DFT results

FeCr2O4 (Fd-3m) by BLYP -> elastic stiffness c33 241 GPa, elastic stiffness c44 87.3 GPa, elastic stiffness c66 87.3 GPa [experiment: C44 116.7 GPa (chromite, single crystal, 298 K)]
hcp Ho (P6_3/mmc) by revPBE -> elastic stiffness c33 82.7 GPa, elastic stiffness c44 26.8 GPa, elastic stiffness c66 27.5 GPa [experiment: C33 81.1 GPa (hcp, 300 K), C44 25.9 GPa (hexagonal, single crystal, 298 K)]
CsSCN (Pnma) by DFT (LDA) -> elastic stiffness c33 40.6 GPa, elastic stiffness c44 2.4 GPa, elastic stiffness c66 3.8 GPa
Cu3SbSe4 (I-42m) by MS2 -> elastic stiffness c33 82.3 GPa, elastic stiffness c44 30.5 GPa, elastic stiffness c66 28.5 GPa